| Crystal | Space group | System | Method | Remark | Result | experimental value |
|---|---|---|---|---|---|---|
| NiAgCu2In2 | P-6m2, #187 | at 4.5 GPa | GGA-PBE | - | mean density of states in a window of roughly ±0.2 eV centred on EF 0.315 states/eV per atom | - |
| TaHfSe4 | P-6m2, #187 | - | vdW-DF-cx | - | volume 22 A^3/atom | - |
| Ti2NbMoAl12 | Pmmm, #47 | -0.5% biaxial strain in the (100) plane | GGA-PBEsol | - | theoretical band gap Eg 0.0 eV | - |
| rutile TiO2 | P4_2/mnm, #136 | -0.75% biaxial strain in the (001) plane | GW (G₀W₀@PBE) | - | theoretical minimum direct energy gap 3.242 eV | unstrained TiO2 (rutile, P42/mnm): smallest direct gap = 3.2 eV |
| MgSnTa2O8 | Amm2, #38 | -1% biaxial strain in the (010) plane | r²SCAN | - | directionally averaged hole effective mass (harmonic mean) 1.507 m₀ | - |
| In2Ga4As5Sb | P3m1, #156 | -1% uniaxial strain along [11-20] | GGA-PBE | - | E(ε) − E(0) 0.649 meV per atom; uniaxial stress σ (positive in tension) -0.794 GPa | - |
| Fe2Co3Ag3 | P4mm, #99 | -1.2% uniaxial strain along [100] | GGA-PBE | - | magnetization M 1.3 Bohr magnetons per atom | - |
| PbSi5C6 | P3m1 | -3.6% biaxial strain in the (0001) plane | PET-OMat-S (machine-learned potential) | - | E(ε) − E(0) 45.01 meV per atom; average in-plane normal stress (+ tensile, − compressive) -18.52 GPa | - |
| PdNiSi2 | P4mm | at 4.5 GPa | PET-MAD-S 1.6 (machine-learned potential) | - | volume 12 A^3/atom | - |
| Bi2Sb2Se3Te3 | R3m, #160 | +2% uniaxial strain along [11-20], other dimensions held | PBE+D3(BJ) | - | mean nearest-neighbor separation 2.983 angstrom; shortest Sb–neighbor distance in the first coordination shell 2.982 angstrom; first-shell Sb bond distance (max.) 3.038 angstrom | - |
| Cs4BiTaCl12 | R-3m, #166 | -0.5% biaxial strain in the (0001) plane | WC | doubtful | electron effective mass 4.06 m₀ | - |
| Fe7Co4Pt3 | P4/mmm | - | RPBE | - | mean density of states in a window of roughly ±0.4 eV centred on EF 0.770 states/eV per atom; electron spin polarization in an energy window around EF -56.56 %; maximum spin magnetic moment on a single atom 3.049 μB | - |